Simulation summary

MgRh4Sn3 in I4/mmm
functional: r2SCAN
Rh–Sn nearest-neighbor distance: 2.73 Å
Mg–Rh nearest-neighbor distance: 2.79 Å

AuTiF6 in C2/m
functional: r²SCAN+U+rVV10
average Bader charge of Au: 1.32 e
average Bader charge of Ti: 2.58 e
average Bader charge of F: -0.65 e

C12H38CuO14S8 in P-1
functional: r²SCAN+rVV10
average Bader volume of Cu: 9.2 Å3
average Bader volume of H: 5.7 Å3
average Bader volume of C: 10.8 Å3
average Bader volume of O: 16.7 Å3
average Bader volume of S: 12.8 Å3

Rb4RhSbCl12 in P4/mmm
functional: r²SCAN+rVV10 shifted to the HSE06 gap
refractive index at 589 nm (E ⊥ c): 1.70
refractive index n in the crystallographic c direction at λ = 589 nm: 1.63

ordered ZnGa0.25Al1.75 in P-3m1
functional: r2SCAN
L*: 94
redness (a*): 0.00
CIELAB b* (+ yellow, − blue): -1
chroma in the CIE L*a*b* colour space: 1

Ca3MgIr3 in Cmcm
functional: r2SCAN
density of states at the Fermi energy including spin-orbit interaction: 0.44 per eV per atom
cohesive energy Ec including the spin-orbit interaction: 4.32 eV/atom

Zr3PtP in Cmcm
functional: r2SCAN
interband part of Im ε(ω) at a photon energy of 3 eV: 9.5
interband part of Im ε(ω) at a photon energy of 5 eV: 10

Cu5ZnGa2 in I4/mmm
functional: r2SCAN
Cu 3d projected DOS at the Fermi level (states/eV per Cu atom): 0.084
Zn 3d projected DOS at the Fermi level (states/eV per Zn atom): 0.007
Ga 4s projected DOS at the Fermi level (states/eV per Ga atom): 0.081
Ga 4p projected DOS at the Fermi level (states/eV per Ga atom): 0.28

MgAg8 in I4/mmm
functional: r2SCAN
remark: metallic, and in good metals electrons carry most of the heat
B/G ratio: 3.32
longitudinal sound velocity: 3.79 km s⁻¹
vt: 1.76 km s⁻¹
vm: 1.98 km s⁻¹
Debye characteristic temperature: 228 K
κph,min: 0.61 W/(m·K)

cobalt(IV) oxide in C2/m
functional: HSE06
calculated band gap Eg: 2.14 eV

LaMg2Ga6 in Immm
functional: r2SCAN
real part of the dielectric function at 633 nm: 1.9
imaginary part of the dielectric constant at a wavelength of 633 nm: 37

CuAg8 in I4/mmm
functional: r2SCAN
Cu 3d electron count per atom (filled states): 9.8
DOS-weighted average of E − EF over occupied Cu 3d states: -2.54 eV
Ag 4d electron count per atom (filled states): 9.9
DOS-weighted average of E − EF over occupied Ag 4d states: -4.81 eV

C10H10FNO3S in P-1
functional: r²SCAN+rVV10
electron effective mass along b: 5.4 m₀
electron effective mass at 8° from [10−1]: 25 m₀
electron effective mass at 13° from [101]: 43 m₀

BaSrRh2Sn2 in P4mm
functional: r2SCAN
bare plasma frequency ωpl: 3.07 eV
Fermi velocity vF (rms): 3.32 ×10⁵ m/s
resistivity–mean free path product (ρλ): 18.4 ×10⁻¹⁶ Ω m²
minimum plasma frequency: 2.59 eV
plasma frequency along the direction where it is highest: 3.28 eV
resistivity scaling figure of merit ρλ for the best axis: 15.9 ×10⁻¹⁶ Ω m²

Sc3CoIr2 in P-3m1
functional: r2SCAN
Vzz at the Co nucleus: -0.56 ×10²¹ V/m²
asymmetry parameter of the electric field gradient at Co: 0.13
magnitude of the Co quadrupole coupling constant: 5.68 MHz
highest pure quadrupole resonance frequency of cobalt: 1.21 MHz

CePaN2 in R-3m
functional: r2SCAN
worst-axis ρ0λ: 19.0 ×10⁻¹⁶ Ω m²